Computed values

Task: estimate the HSE06 ΔSCF on r²SCAN+rVV10 geometries result for a C atom (in a molecule with no bond to the surface; bonded to 3 H and N; one of 6 alike) of intact adsorbed ZrCp(NMe2)3 on amorphous SiO2 with 4.1 Si-CH3 per nm² (coverage 0.69 per nm²) (remark: not checked against measurements; one small patch, and a learned potential made the glass).
Answer: C 1s core-level shift (CLS) referenced to C with 3 H and one N as bonded neighbors in an isolated ZrCp(NMe2)3 molecule -0.83 eV

Q: What does RPBE ΔSCF on r²SCAN+rVV10 geometries give for a C atom (bonded to 3 H and C; 2.9 Å above the adsorbate-free surface's top heavy atom) of intact adsorbed acetone on bare C54-TiSi2(001) (coverage 0.64 per nm²) (remark: not checked against measurements; the thin slab distorts; the surface is metastable, as it has a lower form)?
A: The core-level C 1s binding-energy shift (relative to C bonded to 3 H and C in gaseous acetone, after adding the adsorbate-free surface's work function) is -2.34 eV.

Q: What does HSE06 ΔSCF on r²SCAN+rVV10 geometries give for a C atom (bonded to 2 H, C and Zn, and to Al of the surface; C-C 1.54 Å, C-Zn 2.02 Å, C-surface Al 2.31 Å) of intact adsorbed ZnEt2 on clean α-Al2O3(0001) slab (at a coverage of 0.73/nm²) (remark: not checked against measurements; at best metastable, as a reacted form is lower)?
A: The core-level C 1s binding-energy shift (relative to C bonded to 2 H, C and Zn in gaseous ZnEt2) is 0.63 eV.

Task: estimate the r²SCAN ΔSCF on r²SCAN+rVV10 geometries result for a C atom (bonded to H and 2 C, and to Ir of the surface; one of 3 alike) of intact adsorbed pyridine on bare Ir(111) surface (at a coverage of 0.98/nm²) (remark: not checked against measurements).
Answer: core-level C 1s binding-energy shift (relative to C bonded to H and 2 C in gaseous pyridine, 1.39 and 1.39 Å from its heavy neighbours, after adding the adsorbate-free surface's work function) -0.92 eV, initial-state part of the C 1s shift (relative to C bonded to H and 2 C in gaseous pyridine, 1.39 and 1.39 Å from its heavy neighbours, after adding the adsorbate-free surface's work function) 2.03 eV and final-state (screening) part of the C 1s shift (relative to C bonded to H and 2 C in gaseous pyridine, 1.39 and 1.39 Å from its heavy neighbours, after adding the adsorbate-free surface's work function) -2.95 eV

Q: What does PBEsol ΔSCF on r²SCAN+rVV10 geometries give for a C atom (bonded to 2 H and 2 C) of intact adsorbed EtCOOH on (0001) face of ruthenium with 25% of its hcp hollows filled by oxygen in a 2×2 superstructure (at a coverage of 0.99/nm²) (remark: not checked against measurements; the hole is probably overscreened in this small cell)?
A: The core-level C 1s binding-energy shift (relative to C bonded to 2 H and 2 C in gaseous EtCOOH, after adding the adsorbate-free surface's work function) is -0.59 eV.

Task: estimate the PBEsol ΔSCF on r²SCAN+rVV10 geometries result for a C atom (bonded to 3 H and N; one of 6 alike) of intact adsorbed SiH(NMe2)3 on amorphous InGaZnO4 surface at a coverage of 6.9 OH per nm² (at a coverage of 0.86/nm²) (remark: not checked against measurements; one small patch, and a learned potential made the glass; the surface is metastable, as it has a lower form; at best metastable, as a reacted form is lower).
Answer: C 1s XPS chemical shift vs. gas-phase SiH[N(CH3)2]3 (C bonded to 3 H and N) -0.83 eV

Task: estimate the RPBE ΔSCF on r²SCAN+rVV10 geometries result for a C atom (in CH3O; bonded to 3 H and O) of reacted SiMe3(OMe) (split into C3H9Si (on O) and CH3O (on Mo)) on p(2×1)-O/Mo(110) (0.5 ML, threefold hollow) (at a coverage of 0.89/nm²) (remark: not checked against measurements; other products may be lower).
Answer: core-level C 1s binding-energy shift (relative to C bonded to 3 H and O in gaseous SiMe3(OMe), after adding the adsorbate-free surface's work function) -0.98 eV

Q: What does PBEsol ΔSCF on r²SCAN+rVV10 geometries give for a C atom (in C8H10O2Ru; bonded to 2 H, C and Ru; one of 2 alike) of the adsorbed product of the step Ru(dmbd)(CO)3 → Ru(dmbd)(CO)2* + CO* (dmbd = 2,3-dimethylbutadiene) on bare Al(111) surface (at a coverage of 0.91/nm²) (remark: not checked against measurements; the product may have lower forms)?
A: The core-level C 1s binding-energy shift (relative to C bonded to 2 H, C and Ru in gaseous Ru(dmbd)(CO)3, after adding the adsorbate-free surface's work function) is -1.56 eV.

Q: What does PBEsol ΔSCF on r²SCAN+rVV10 geometries give for a C atom (in a molecule with no bond to the surface; bonded to 3 H and C) of intact adsorbed acetic acid on Si(100)-2×1 surface saturated with H–Si–Si–OH dimers, all oriented the same way within a row (at a coverage of 0.85/nm²) (remark: not checked against measurements; at best metastable, as a reacted form is lower)?
A: The chemical shift ΔE_b of the carbon 1s binding energy relative to carbon bonded to 3 hydrogen atoms and to carbon in AcOH vapour is -1.43 eV.

Task: estimate the HSE06 ΔSCF on r²SCAN+rVV10 geometries result for a C atom (in C6H10; bonded to 3 H and C; one of 2 alike) of reacted 3-hexyne (inserted into a surface Si-N bond) on amorphous Si3N4 surface with 4.3 NH2 and 4.3 NH groups per nm² (at a coverage of 0.86/nm²) (remark: not checked against measurements; one small patch, and a learned potential made the glass; the surface is metastable, as it has a lower form; other products may be lower).
Answer: core-level C 1s binding-energy shift (relative to C bonded to 3 H and C in gaseous hexyne) -1.64 eV

Q: What does PBEsol ΔSCF on HSE06 geometries give for a C atom (bonded to 1 O at 1.46 Å and 3 Si at 1.88 to 1.90 Å; 1.0 Å into the 4H-SiC from the interface at the C face (000-1) of 4H-SiC) in a stack of Al2O3 film on (0001)-oriented 4H-SiC (remark: atoms' shifts narrowly missed their lab check; one small model of the interface)?
A: The ΔE_B(C 1s) referenced to the average line position inside the 4H-SiC layer is 1.63 eV, the C 1s ΔBE (initial state only, vs. 4H-SiC interior average) is 1.37 eV and the final-state contribution to the C 1s core-level shift relative to the mean line inside the 4H-SiC is 0.26 eV.

Task: estimate the PBEsol ΔSCF on r²SCAN+rVV10 geometries result for a C atom (in C2H5; bonded to 2 H and C, and to Si of the surface; one of 2 alike) of reacted AlEt3 (split into C2H5Al (on Co and Si) and 2 × C2H5 (on Si)) on adsorbate-free CoSi2(111) cut to expose an intact Si-Co-Si sandwich layer (at a coverage of 0.91/nm²) (remark: not checked against measurements; other products may be lower).
Answer: core-level C 1s binding-energy shift (relative to C bonded to 2 H, C and Al in gaseous AlEt3, after adding the adsorbate-free surface's work function) -0.75 eV

Q: What does HSE06 ΔSCF on r²SCAN+rVV10 geometries give for a C atom (in CH3AlCl; bonded to 3 H and Al) of reacted AlMe2Cl (split into CH3AlCl (on Ge) and CH3 (on Ge)) on clean Ge(100)-p(2×2) surface with asymmetric dimers (at a coverage of 0.78/nm²) (remark: not checked against measurements; other products may be lower)?
A: The shift in C 1s binding energy from that of C bonded to 3 H and Al in gas-phase dimethylaluminum chloride (DMAC) is -2.20 eV.

Q: What does PBEsol ΔSCF on r²SCAN+rVV10 geometries give for a C atom (in C13H17HfO; bonded to 3 H and O) of the adsorbed product of the step O-H* + Hf(MeCp)2Me(OMe) → O-Hf(MeCp)2(OMe)* + CH4 on hydroxylated monoclinic HfO2 (-111) facet with 2.3 terminal OH and 2.3 μ-OH groups per nm² (at a coverage of 0.76/nm²) (remark: not checked against measurements; the product may have lower forms)?
A: The core-level C 1s binding-energy shift (relative to C bonded to 3 H and O in gaseous Hf(MeCp)2Me(OMe)) is -0.52 eV.

Q: What does r²SCAN ΔSCF on r²SCAN+rVV10 geometries give for a C atom (in CH3; bonded to 3 H, and to 2 Rh of the surface) of reacted AlMe2Cl (split into CH3AlCl (on Rh) and CH3 (on Rh)) on bare Rh(111) surface (at a coverage of 1.01/nm²) (remark: not checked against measurements; other products may be lower)?
A: The chemical shift of the carbon 1s binding energy relative to carbon bound to 3 H and Al in vapour-phase dimethylaluminium chloride, after adding the work function that the surface has before adsorption is -0.97 eV, the initial-state part of the C 1s shift (relative to C bonded to 3 H and Al in gaseous AlMe2Cl, after adding the adsorbate-free surface's work function) is 2.35 eV and the final-state (screening) part of the C 1s shift (relative to C bonded to 3 H and Al in gaseous AlMe2Cl, after adding the adsorbate-free surface's work function) is -3.32 eV.

Task: estimate the RPBE ΔSCF on r²SCAN+rVV10 geometries result for a C atom (bonded to 2 O, and to N of the surface) of intact adsorbed CO2 on bare TiN (100) substrate (at a coverage of 0.86/nm²) (remark: not checked against measurements).
Answer: C 1s binding energy shift relative to C bonded to 2 O in gas-phase CO2, with the work function of the adsorbate-free surface added -6.66 eV

Q: What does HSE06 ΔSCF on r²SCAN geometries give for a nearest-neighbor C(O)–Ge(Zr) pair in monoclinic ZrO2 (P2_1/c, No. 14) (charge -2, on the O site with 4 Zr at 2.15 to 2.27 Å, atom: C with 1 Ge at 1.90 Å and 3 Zr at 2.24 to 2.31 Å, part of the defect) (remark: such values missed their lab check)?
A: The C 1s core-level binding energy shift relative to interstitial C in charge state +4 is -11.51 eV.

Task: estimate the PBEsol ΔSCF on r²SCAN+rVV10 geometries result for a C atom (in C2H6ClSi; bonded to 3 H and Si; one of 2 alike) of reacted SiMe2Cl2 (split into C2H6ClSi (on Ni and Si) and Cl (on Si)) on clean NiSi(010) (Pnma setting, b the shortest axis) (at a coverage of 0.89/nm²) (remark: not checked against measurements; the thin slab distorts; the surface is metastable, as it has a lower form; other products may be lower).
Answer: core-level C 1s binding-energy shift (relative to C bonded to 3 H and Si in gaseous SiMe2Cl2, after adding the adsorbate-free surface's work function) -1.71 eV

Q: What does PBEsol ΔSCF on r²SCAN geometries give for Sb(C) in C (Fd-3m, No. 227) (charge +1, atom: C with 4 C at 1.51 to 1.57 Å, 2.6 Å from the defect) (remark: such values missed their lab check)?
A: The C 1s binding energy shift with respect to the pristine bulk is 1.01 eV.

Task: estimate the PBEsol ΔSCF on r²SCAN+rVV10 geometries result for a C atom (bonded to 2 C and O, and to Ru of the surface; one of 2 alike) of intact adsorbed acetylacetone (enol) on bare RuAl (110) substrate (at a coverage of 1.00/nm²) (remark: not checked against measurements).
Answer: core-level C 1s binding-energy shift (relative to C bonded to O and 2 C in gaseous Hacac, 1.31, 1.38 and 1.49 Å from its heavy neighbours, after adding the adsorbate-free surface's work function) -2.06 eV

Task: estimate the RPBE ΔSCF on r²SCAN+rVV10 geometries result for a C atom (in C4F4; bonded to 2 F and C) of reacted hexafluorobutadiene (split into 2 × F (on Al) and C4F4 (on Al and Ni)) on bare NiAl (110) substrate (at a coverage of 1.08/nm²) (remark: not checked against measurements; other products may be lower).
Answer: C 1s CLS (reference: C bonded to 2 F and C in C4F6 gas, adsorbate-free surface WF added) -3.29 eV

Task: estimate the r²SCAN ΔSCF on r²SCAN+rVV10 geometries result for a C atom (in C6H6N; bonded to N and 2 C) of the adsorbed product of the step OH* + aniline → NHPh* + H2O on hydroxylated MgO(111), with 13.1 bridging OH per nm² (coverage 1.09 per nm²) (remark: not checked against measurements; the product may have lower forms).
Answer: C 1s core-electron binding energy shift (ΔCEBE) relative to C bonded to N and 2 C in an isolated aniline molecule -2.92 eV, initial-state part of the C 1s shift (relative to C bonded to N and 2 C in gaseous aniline) -1.77 eV and final-state (screening) part of the C 1s shift (relative to C bonded to N and 2 C in gaseous aniline) -1.15 eV

Q: What does PBEsol ΔSCF on HSE06 geometries give for a C atom (bonded to 3 Si at 1.78 to 1.79 Å; 0.0 Å from the defect's centre; 0.9 Å into the 4H-SiC from the interface at the C face (000-1) of 4H-SiC) at a C dangling bond (backed by three Si) (charge -1; 0.9 Å into the 4H-SiC from the interface at the C face (000-1) of 4H-SiC) in a stack of 4H-SiC with SiO2 films on its polar faces (model 4) (remark: atoms' shifts narrowly missed their lab check; one small model of the interface)?
A: The ΔE_B(C 1s) relative to the same atom in the defect-free system is -2.15 eV, the initial-state part of the defect-induced C 1s BE shift (same atom, with vs. without the defect) is -1.69 eV and the final-state relaxation contribution to the C 1s BE shift vs. the same atom with no defect is -0.46 eV.

Q: What does PBEsol ΔSCF on r²SCAN+rVV10 geometries give for a C atom (in C6H5S; bonded to 2 C and S, and to W of the surface) of reacted PhSH (split into C6H5S (on W) and H (on W)) on bare W(110) surface (at a coverage of 0.88/nm²) (remark: not checked against measurements; other products may be lower)?
A: The core-level C 1s binding-energy shift (relative to C bonded to 2 C and S in gaseous PhSH, after adding the adsorbate-free surface's work function) is -1.80 eV.